Cu2ZrTeSe2 (C2/m), holes
functional: HSE06 + SOC
max. power factor/τ (T = 300 K): 5.6 ×10¹⁰ W/(m K² s)
max. power factor/τ (T = 600 K): 11 ×10¹⁰ W/(m K² s)
max. power factor/τ (T = 900 K): 16 ×10¹⁰ W/(m K² s)

TiPdGe (Pnma), electrons
functional: HSE06 + SOC
max. power factor/τ (T = 300 K): 5.6 ×10¹⁰ W/(m K² s)
max. power factor/τ (T = 600 K): 12 ×10¹⁰ W/(m K² s)
max. power factor/τ (T = 900 K): 13 ×10¹⁰ W/(m K² s)

AgScS2 (P-3m1), holes
functional: r²SCAN + SOC
remark: The undoped crystal's own electrons and holes change the coefficient by 10 μV/K or more up to 10¹⁸ per cm³ at 900 K, and the second set's often at heavier doping and lower temperature too. Those values hang on the gap, and on giving electrons and holes the same relaxation time. r2SCAN usually makes a gap too narrow. HSE06 gives these bands a gap of 1.91 eV
max. power factor/τ (T = 300 K): 48 ×10¹⁰ W/(m K² s)
max. power factor/τ (T = 600 K): 110 ×10¹⁰ W/(m K² s)
max. power factor/τ (T = 900 K): 170 ×10¹⁰ W/(m K² s)

niobium(V) oxide (P2_1/m), holes
functional: HSE06 + SOC
max. power factor/τ (T = 300 K): 13 ×10¹⁰ W/(m K² s)
max. power factor/τ (T = 600 K): 23 ×10¹⁰ W/(m K² s)
max. power factor/τ (T = 900 K): 26 ×10¹⁰ W/(m K² s)